Simulation summary

individual Bi atom on the (0001) surface of Zr by PBEsol => shortest adatom–Zr bond length at the saddle point of the hop with the lowest activation energy 2.95 Å, vertical distance above the clean surface's outermost atom at the saddle of the minimum-barrier hop 2.33 Å, absolute Hirshfeld spin moment of the adatom at the saddle point of the easiest hop 0.00 μB